Computed values

Q: What does rev-vdW-DF2 give for Ru(CO)4 adsorbed on Ru(0001) precovered with 7.9 CO per nm² (1.02 nm² cell) (remark: this method missed its lab check on clean surfaces; a ligand is bound by another atom than usual)?
A: The adsorption energy (negative values indicate binding) is -3.51 eV.

Task: estimate the RPBE-D3//r2SCAN+rVV10 result for acetic acid adsorbed on bare α-Al2O3(1-102) (molecularly adsorbed at 0.82 per nm²) (remark: at best metastable, as a reacted form is lower in r2SCAN+rVV10).
Answer: E$_{ads}$ (negative for stable adsorption) -1.51 eV

Task: estimate the RPBE result for B$_2$H$_6$(ads) on clean Pd(111) (molecularly adsorbed at 0.95 per nm²) (remark: the same calculation in r2SCAN+rVV10 missed its lab check; at best metastable, as a reacted form is lower in r2SCAN+rVV10).
Answer: E$_{ads}$ (negative for stable adsorption) 0.10 eV

Task: estimate the RPBE//rev-vdW-DF2 result for IrCl(CO)3 adsorbed on Ir(111) precovered with 6.8 Cl per nm² (1.03 nm² cell) (remark: the same calculation in rev-vdW-DF2 missed its lab check on clean surfaces).
Answer: adsorption energy (negative values indicate binding) 0.68 eV

Q: What does RPBE//rev-vdW-DF2 give for MoF$_6$* on Si-terminated Mo$_3$Si(110) precovered by CH$_3$* at 5.9 nm⁻² (cell cross-section 1.35 nm^2) (remark: the same calculation in rev-vdW-DF2 missed its lab check on clean surfaces; the layer rearranges into a higher form than its reference, and a lower one may exist)?
A: The adsorption energy (negative values indicate binding) is 0.10 eV and the ΔΔE_ads vs. clean surface (positive = weaker binding) is 1.36 eV.

Task: estimate the RPBE-D3//r2SCAN+rVV10 result for Ru(EtCp)2 adsorbed on hydroxylated hexagonal La2O3(0001), with 10.0 OH per nm² (coverage 0.83 per nm², intact) (remark: not checked against measurements; one of several forms of this termination; the surface is metastable, as it has a lower form).
Answer: E$_{ads}$ (negative for stable adsorption) -1.04 eV

Task: estimate the RPBE-D3//r2SCAN+rVV10 result for HBr adsorbed at the bare (10$\bar{1}$0) face of β-Si$_3$N$_4$ (molecularly adsorbed at 0.76 per nm²) (remark: not checked against measurements; at best metastable, as a reacted form is lower in r2SCAN+rVV10).
Answer: E$_{ads}$ (negative for stable adsorption) -0.65 eV

Task: estimate the optB88-vdW//rev-vdW-DF2 result for Ta(CH$_3$)$_3$Cl$_2$* on Si-terminated TaSi$_2$(10$\bar{1}$2) precovered by CH$_3$* at 6.5 nm⁻² (cell cross-section 1.53 nm^2) (remark: the same calculation in rev-vdW-DF2 missed its lab check on clean surfaces; the surface itself rearranges).
Answer: adsorption energy (negative values indicate binding) -0.65 eV